Simulation summary

Zn2SSe (P-4m2) by HSE06@PBE -> calculated band gap Eg 2.74 eV
LaPt₅ intermetallic (#191), (0001) plane strained biaxially by +1.5% by PBE -> calculated band gap Eg 0.00 eV [measured: unstrained LaPt5 (CaCu5 type, P6/mmm): band gap 0 eV (a metal, no gap)]
alpha-lithium aluminate by PW91 -> calculated band gap Eg 6.85 eV
tungsten vanadium sulfide (W₃VS₈) (#25), [100] axis strained uniaxially by -1.6% by GFN1-xTB (tight binding) -> calculated band gap Eg 0.00 eV
cadmium magnesium zinc telluride (Cd₂Mg₂ZnTe₅) (#160) by LDA -> calculated band gap Eg 1.04 eV
Si₃Ge₃P₈ (#6) by PW91 -> calculated band gap Eg 0.00 eV
ZrPb₂GeO₆ (#107), Amm2 ordering, 100% unlike pairs by HSEsol -> calculated band gap Eg 3.57 eV
Sc₂Se₂Te (#160), (0001) plane strained biaxially by -1.5% by HSE06 -> calculated band gap Eg 0.56 eV
ST12 germanium, [110] axis strained uniaxially by +1.2% by GFN1-xTB (tight binding) -> calculated band gap Eg 0.49 eV
W2Se3Te (P3m1), +1% biaxial strain in the (0001) plane by GW (G0W0 from PBE) -> calculated band gap Eg 1.14 eV
Zn₄SSeTe₂ (#156) by B3LYP -> calculated band gap Eg 1.58 eV
AlTaO₄ (aluminum tantalate) (#60) by HSE06@PBE -> calculated band gap Eg 5.29 eV
Zn₃Cd₂Se₄Te (#44), (001) plane strained biaxially by +1.5% by revPBE -> calculated band gap Eg 0.56 eV
PbGe₂S₃ (#164) by r2SCAN (remark: doubtful: the gap is so narrow that the bands may be crossed or inverted) -> calculated band gap Eg 0.09 eV
GaBP₂ (#115), Pmm2 ordering, 33% unlike pairs by HSE06@PBE -> calculated band gap Eg 1.05 eV
silver beryllium nitride (AgBeN) (#14) by PBEsol -> calculated band gap Eg 1.10 eV
gallium nickel oxide (GaNiO₃) (#148) by PBE (remark: not the ground state) -> calculated band gap Eg 0.00 eV
Zr₃Ge₃N₈ (#146), (0001) plane strained biaxially by -1% by HSE06@PBE -> calculated band gap Eg 3.47 eV
indium aluminum oxide (InAlO₃) (#155) by HSE06@PBE -> calculated band gap Eg 3.96 eV
PtSe₂ (platinum diselenide), free-standing 2D crystal, +4% in-plane uniaxial strain perpendicular to the shortest lattice vector, other dimensions fixed by PBEsol -> calculated band gap Eg 1.16 eV
cadmium hafnium tin oxide (Cd₂HfSnO₆) (#146) by PBE -> calculated band gap Eg 1.84 eV
GeSi₃ (#160), (0001) plane strained biaxially by -1.5% by GW (G0W0 from PBE) -> calculated band gap Eg 0.93 eV
lead aluminum niobium oxide (Pb₂AlNbO₆) (#123) by PBE -> calculated band gap Eg 0.86 eV
HfSeTe, free-standing 2D crystal, in-plane εxx = εyy = +3.6% by optB88-vdW -> calculated band gap Eg 0.17 eV